Simulation summary

With DFT-r2SCAN, we obtain for monoclinic Cs$_{3}$Cu$_{8}$Se$_{6}$ (space group C2/m) a formation energy of -0.56 eV per atom.